First-principles data

According to r2SCAN, Sr14Ni7O27 (space group P3) (remark: the magnetic order is undecided) has a maximum atomic magnetic moment μ_max of 1.58 μB, a net magnetization of 0.04 T and an energy gain of the FM state over the most stable alternative spin configuration of 0.0 meV per magnetic atom. According to an estimate of Ce³⁺'s light (r2SCAN+U ΔSCF and a learned potential's force constants, scaled to measurement), Lu2BeO4 (space group Pnma) has an estimated photon energy of 5d → 4f emission from trivalent cerium of 2.75 eV. According to r2SCAN, Rb2CoSi3O9 (space group P63/m) has an incompressibility of 95 GPa. At the r2SCAN level, In₂O₄W (space group Fd3̄m) shows a shear modulus of 7 GPa and an E of 21 GPa.